Computed values

RuCuAl4 (No. 123), neutral V(Ru), 24-atom cell, from the pure elements; PBE; formation energy E_f 2.58 eV
PtPdGe (No. 189); PET-OMat-S (machine-learned potential); Hill shear modulus 37.69 GPa; polycrystalline Young's modulus (Hill) 105.2 GPa; elastic stiffness c11 232.8 GPa; elastic stiffness c12 162.8 GPa; elastic stiffness c13 149.5 GPa; elastic stiffness c33 171.5 GPa
MgHfTiO5 (No. 38); PBEsol; V/N 12.2 Å^3/atom
ordered GaAs0.75P0.25 (No. 215); LAK; V/N 23.2 Å^3/atom
ordered WS1.25Te0.75 (No. 6), neutral V(Te) (site 1 of 3), 24-atom cell; PBE+D3(BJ); mean outward NN displacement Δr around the defect -0.128 Å; maximum host-atom displacement Δr_max 0.169 Å
iron sesquisulfide(0001) (No. 167), 9.1 Å film; PBEsol (remark: doubtful); density of states within about 0.2 eV of the Fermi energy 1.173 states/eV per atom
BaCu2As2(100) (No. 139), 4.2 Å film; rev-vdW-DF2; density of states within about 0.2 eV of the Fermi energy 0.476 states/eV per atom
MgV2O6 (C2/m), (110) surface, 9.8 Å film; PBEsol; ⟨dNN⟩ 1.720 Å; extent of the slab's atomic coordinates along the surface normal 8.432 Å; minimum nearest-neighbour distance 1.634 Å
ordered SnS1.75Se0.25 (No. 160), neutral S(Sn) (next to 6 S), 24-atom cell; PBE; mean outward NN displacement Δr around the defect -0.114 Å; maximum host-atom displacement Δr_max 0.128 Å
PtCoCu6 (No. 123); BLYP; magnetization M 0.16 μ_B/atom
W2MoReSeS7, nanosheet; r2SCAN; magnetization M 0.08 μ_B/atom
ordered GeS0.5Te0.5(010) (No. 8), 12.1 Å film; HSE06; EA 3.92 eV